ordered W0.5Mo0.5Ni [P4/mmm, tetragonal], substitutional iron on the tungsten site, on 1 of 8 sublattice sites | r2SCAN+rVV10 | substitution energy: 0.1 eV
HfVMn4 [F-43m, cubic], substitutional tantalum on the hafnium site, on 1 of 4 sublattice sites | PET-OMat-S (machine-learned potential) | substitution energy: 0.0 eV
La7RuPt4 [Cm], Co substituting for Pt (site 4 of 4), 1 in 12 | PBEsol | substitution energy: 2.2 eV
CdZnO2 [R3m], Se substituting for O (next to 3 Cd and 1 Zn), 1 in 16 | HSE06 | substitution energy: 2.7 eV
Ta2Co [I4/mcm], Ir substituting for Co, 1 in 8 | HSE06 | substitution energy: -1.5 eV
rock-salt ZrN [Fm-3m], Pd substituting for Zr, 1 in 16 | HSE06 (remark: doubtful) | substitution energy: 4.5 eV
ZrCu2Sn [P63/mmc, hexagonal], substitutional tantalum on the zirconium site, on 1 of 8 sublattice sites | r²SCAN | substitution energy: 2.4 eV
Ta2CSeTe [P3m1, trigonal], substitutional phosphorus on the carbon site, on 1 of 7 sublattice sites | HSE06+D3(BJ) (remark: doubtful: it includes the strain energy of another functional's geometry) | substitution energy: 0.5 eV